| crystal | space group | system | theory | remark | result |
|---|---|---|---|---|---|
| Ag5Cu2Al7 | P-6m2 | Hg substituting for Al (site 4 of 4), 14.3% Hg | DFT-PBEsol | - | density of states within about 0.4 eV of the Fermi level 0.247 states/eV per atom |
| TiNbMoGa | P4mm | Pb substituting for Ga, 1 in 8 | rev-vdW-DF2 | - | density of states within about 0.4 eV of the Fermi level 0.544 states/eV per atom |
| LaZn5Ga2 | Immm | Ge substituting for Ga, 1 in 8 | DFT-PBEsol | - | density of states within about 0.4 eV of the Fermi level 0.265 states/eV per atom |
| Ta2WAl | P4/mmm | neutral antisite tantalum on the tungsten sublattice (Ta_W), 32-atom cell | OFR2 | - | density of states within about 0.4 eV of the Fermi level 0.576 states/eV per atom |
| RbCu4Se3 | P4/mmm | cadmium substitutional on copper (Cd_Cu), 1 in 16 | DFT-HSE06 | - | density of states within about 0.4 eV of the Fermi level 0.305 states/eV per atom |
| Mg5Sn2 | C2/c | neutral antisite magnesium on the tin sublattice (Mg_Sn), 28-atom cell | DFT-HSE06 | - | density of states within about 0.4 eV of the Fermi level 0.301 states/eV per atom |
| Sr4Pt2Au | R-3m | gallium substitutional on platinum (Ga_Pt), 12.5% Ga | DFT-r2SCAN | - | density of states within about 0.4 eV of the Fermi level 0.547 states/eV per atom |
| CaLa2Zn | P4mm | neutral vacancy on the zinc sublattice (V_Zn), 32-atom cell | DFT-HSE06 | - | density of states within about 0.4 eV of the Fermi level 0.939 states/eV per atom |
| Mg2PdAu4Zn | P4/mmm | mercury substitutional on gold (Hg_Au), 1 in 16 | DFT-r2SCAN | - | density of states within about 0.4 eV of the Fermi level 0.284 states/eV per atom |
| MgPd7Sb2As2 | C2/m | phosphorus substitutional on arsenic (P_As), 1 in 8 | HSE03 | - | density of states within about 0.4 eV of the Fermi level 0.380 states/eV per atom |
| diiron silicide | P-3m1 | - | DFT-PBEsol | - | density of states within about 0.4 eV of the Fermi level 0.672 states/eV per atom; spin polarisation near the Fermi level 22.56 %; largest spin moment on one atom 2.553 μB |
| Ir3Ga2Al | P4/mmm | tin substitutional on gallium (Sn_Ga), 1 in 8 | DFT-r2SCAN | doubtful: the average over energy may be far from the value at the Fermi level itself, and can even change the other way | density of states within about 0.4 eV of the Fermi level 0.260 states/eV per atom |
| ordered NbWS2.5Te1.5 | P3m1 | neutral antisite tellurium on the sulfur sublattice (Te_S) (site 5 of 5), 36-atom cell | rVV10 | - | density of states within about 0.4 eV of the Fermi level 0.488 states/eV per atom |
| Cu3AsS4 | I-42m | platinum substitutional on arsenic (Pt_As), 1 in 4 | DFT-PBEsol | - | density of states within about 0.4 eV of the Fermi level 0.350 states/eV per atom |
| TaW3Nb | Fmm2 | - | DFT-PBEsol | - | density of states within about 0.4 eV of the Fermi level 0.577 states/eV per atom; shear modulus (Hill average) 106.4 GPa; Young's modulus (Hill average) 282.1 GPa; Poisson's ratio (Hill average) 0.326; longitudinal speed of sound in a polycrystal 4.946 km/s; transverse speed of sound in a polycrystal 2.516 km/s |
| Ca2Au3InGa4 | P-4m2 | neutral native calcium interstitial (Ca_i), 30-atom cell | HISS | - | density of states within about 0.4 eV of the Fermi level 0.304 states/eV per atom |
| PdSbSe | P213 | neutral vacancy on the antimony sublattice (V_Sb), 24-atom cell | DFT-r2SCAN | - | density of states within about 0.4 eV of the Fermi level 0.454 states/eV per atom |
| CaIrCoSi2 | I-4m2 | neutral oxygen in an interstitial position (O_i), 25-atom cell | DFT-r2SCAN | - | density of states within about 0.4 eV of the Fermi level 0.350 states/eV per atom |
| Sr2CaZn3Sn4 | C222 | Ba substituting for Sr, 1 in 6 | DFT-r2SCAN | - | density of states within about 0.4 eV of the Fermi level 0.249 states/eV per atom |
| AgCu4Zn8 | C2/m | indium substitutional on zinc (In_Zn) (12-fold site), 1 in 16 | DFT-PBEsol | - | density of states within about 0.4 eV of the Fermi level 0.180 states/eV per atom |
| Ba2Pt3AgSn4 | P-4m2 | Zn substituting for Sn (site 1 of 3), 1 in 16 | HISS | - | density of states within about 0.4 eV of the Fermi level 0.408 states/eV per atom |
| Ca2LaAlN | P2/m | zinc substitutional on aluminum (Zn_Al), 1 in 6 | DFT-HSE06 | - | density of states within about 0.4 eV of the Fermi level 0.572 states/eV per atom |
| Sr2Rh4Sn3Bi | P-4m2 | neutral vacancy on the strontium sublattice (V_Sr), 30-atom cell | DFT-r2SCAN | - | density of states within about 0.4 eV of the Fermi level 0.541 states/eV per atom |
| ScHfZr6 | Amm2 | neutral antisite zirconium on the scandium sublattice (Zr_Sc), 32-atom cell | DFT-HSE06 | - | density of states within about 0.4 eV of the Fermi level 0.595 states/eV per atom |